First-principles data

## clean Si(001)-2×1, band of the antisymmetric Si-H stretch of SiH2 bonded to C and Ge (one mode per cell) at the reacting site after the step SiH3CH3(g) → SiH2CH3* + H* (at neighbouring atoms of two dimers in one row (bare Ge and bare Ge)), 2.4 nm² cell
r2SCAN+rVV10 results
remark: the product may have lower forms
bond length averaged over the stretching bonds: 1.484 Å
bond-parallel Cartesian force constant k_∥ between the two bonded atoms: 16.7 eV/Å²

## β-Si3N4(0001) with 6.0 NH2 and 6.0 NH per nm², band of the Si-N stretch of NH2 bonded to Hf and Si (mixed with the motion of the slab's own bonds; 4 modes per cell) at the reacting site before the step N-HfCl3* + NH3 → N-HfCl2(NH2)* + HCl (earlier: HfCl4 binds at N-H and loses Cl as HCl), 1.5 nm² cell
r2SCAN+rVV10 results
bond length averaged over the stretching bonds: 1.757 Å
bond-parallel Cartesian force constant k_∥ between the two bonded atoms: 16.6 eV/Å²
share of the assigned vibration in the band: 39 %

## SiO2(101) (α-cristobalite, 4.9 single silanols/nm²), band of the Si-O stretch of OH bonded to Si (mixed with the bend of OH bonded to Si; one mode per cell) at the reacting site after the step O-HfCl3* + H2O → O-HfCl2(OH)* + HCl (earlier: HfCl4 binds at O-H and loses Cl as HCl), simulation cell of 1.6 nm²
GGA-PBEsol results
remark: the product may have lower forms
bond length averaged over the stretching bonds: 1.620 Å